1. LuWO4 (P2/c): r2SCAN+U+rVV10 (remark: without LO-TO splitting) highest-frequency Γ mode without LO–TO splitting 828 1/cm
2. ZnTa2O6 (Pbcn): r2SCANh (remark: without LO-TO splitting) highest-frequency Γ mode without LO–TO splitting 905 1/cm
3. double perovskite Ba2LuTaO6: r2SCAN0 (remark: without LO-TO splitting) highest-frequency Γ mode without LO–TO splitting 855 1/cm
4. BaZn2O3 (Immm): r2SCANh (remark: without LO-TO splitting) highest-frequency Γ mode without LO–TO splitting 562 1/cm
5. K4LiNb5O15 (Pm): r2SCANh (remark: without LO-TO splitting) highest-frequency Γ mode without LO–TO splitting 930 1/cm
6. Ba4Nb2O9 (P-3c1): DFT-r2SCAN (remark: without LO-TO splitting) highest-frequency Γ mode without LO–TO splitting 730 1/cm
7. LuZn3P3 (P6_3/mmc): DFT-HSE06 (remark: without LO-TO splitting) highest-frequency Γ mode without LO–TO splitting 369 1/cm
8. Sr3Nd4O9 (Cc): r2SCAN0 (remark: without LO-TO splitting) highest-frequency Γ mode without LO–TO splitting 550 1/cm